According to PET-OMat-S (machine-learned potential), Ru₉Al (space group P6̄m2) (-1.5% (112̄0) biaxial strain) has a cell volume per atom of 14 A^3/atom. According to PBEsol, beta-diniobium carbide (P = 9 GPa) has a cell volume per atom of 13 A^3/atom.